DFT results

An In atom (bonded to 5 O; 3.79 Å from the defect) at an O vacancy holding two H (charge 0; as one H on metal and a hydroxyl; the missing O was bonded to 3 In; nearest metals In at 2.0 Å, In at 2.1 Å, In at 2.3 Å, Zn at 3.0 Å and Zn at 3.2 Å) in amorphous InGaZnO4 was studied in r2SCAN (remark: such values missed their lab check, which had only other elements; a learned potential made the glass; it may ionize in a larger cell; includes a lasting rearrangement of the glass), where its quadrupole coupling C_Q of ¹¹⁵In equals 380 MHz and its field-gradient asymmetry η equals 0.50.